Computed values

We ran HISS + transition-state theory with a kT/h prefactor on near-interface V_N, Si3N4 on the polar faces of GaN (1.4 Å into the amorphous Si3N4 from interface 2, the N face, (000-1), of GaN against Si3N4, total charge +2, reaction: H in the N vacancy → the vacancy + H on a nearby anion) (remark: one path at one site in one model; not checked against measurements) and found that its log10 kf (kf in s⁻¹, ZPE-corrected) at 125 °C is -2.6, its log10 kf (kf in s⁻¹, ZPE-corrected) at 400 °C is 4.0, its log10 k_−1 (k_−1 in s⁻¹, reverse step, ZPE-corrected) at 125 °C is -22.0 and its log10 k_−1 (k_−1 in s⁻¹, reverse step, ZPE-corrected) at 400 °C is -7.5.

We ran rev-vdW-DF2//r²SCAN+rVV10 on SiH4 adsorbed on fluorinated anatase TiO2(001), with 4.7 terminal F per nm² (undissociated, 0.78 molecules/nm²) (remark: not checked against measurements; the real surface's reconstruction is left out) and found that its binding energy to the surface (negative if bound) is -0.19 eV.